Computed values

Q: What does r²SCAN give for YIr₄Si₂ [No. 136]?
A: The mean interband ε2 from 800 to 2500 nm is 22.

Task: estimate the r²SCAN result for Rh3BSb [P-1].
Answer: mean interband ε2 from 800 to 2500 nm 40

Task: estimate the r²SCAN result for Ca₇In₃N₂ [No. 65].
Answer: mean interband ε2 from 800 to 2500 nm 6.3

Q: What does r2SCAN+U give for Pu3F8 [Pm-3m]?
A: The mean interband ε2 from 800 to 2500 nm is 0.14.

Q: What does r2SCAN+rVV10 give for La2Sc2Bi2P [I4/mmm]?
A: The mean interband ε2 from 800 to 2500 nm is 16.

Q: What does r²SCAN give for Ni₂TiSi [No. 194]?
A: The mean interband ε2 from 800 to 2500 nm is 21.

Task: estimate the r²SCAN result for Zr₂FeRu [No. 123].
Answer: mean interband ε2 from 800 to 2500 nm 37

Q: What does r²SCAN give for Sc₂Rh₄Pt₂B [No. 139]?
A: The mean interband ε2 from 800 to 2500 nm is 30.

Task: estimate the r²SCAN result for Sm₂Tl [No. 59].
Answer: mean interband ε2 from 800 to 2500 nm 33

Task: estimate the r²SCAN result for Zr₃NiRhAuAl₃ [No. 174].
Answer: mean interband ε2 from 800 to 2500 nm 34

Task: estimate the r²SCAN result for BaCu₂As₂ [No. 123].
Answer: mean interband ε2 from 800 to 2500 nm 14

Task: estimate the r²SCAN result for LaNbIr₂Al [No. 119].
Answer: mean interband ε2 from 800 to 2500 nm 33

Q: What does r²SCAN give for Ca₃Tl₅ [No. 63]?
A: The mean interband ε2 from 800 to 2500 nm is 67.

Q: What does r²SCAN give for YSc₂P₃ [No. 71]?
A: The mean interband ε2 from 800 to 2500 nm is 7.4.

Task: estimate the r²SCAN result for YTaN₂ [No. 62].
Answer: mean interband ε2 from 800 to 2500 nm 22

Q: What does r²SCAN give for MgZrHg₂ [No. 123]?
A: The mean interband ε2 from 800 to 2500 nm is 30.